First-principles data

beta-Si3N4 (0001) (clean surface), surface Si atom (bonded to 3 N, and to O of the adsorbate; 0.3 Å below the adsorbate-free surface's top heavy atom) beside intact adsorbed dicobalt hexacarbonyl tert-butylacetylene, 0.67 nm⁻² coverage
functional: r2SCAN+rVV10
remark: the surface is metastable, as it has a lower form; partly dissociated, with a bond stretched by over 18%; at best metastable, as a reacted form is lower; a bond of the surface opens
shortest Si–N bond: 1.70 Å
longest Si–N bond: 1.74 Å
r(Si_surf–O_ads): 1.65 Å